Calculated properties

Calculations on In2Ga4AlP7 [R3m, no. 160] (under 4.5 GPa) with HSE06 yield a calculated band gap of 1.92 eV.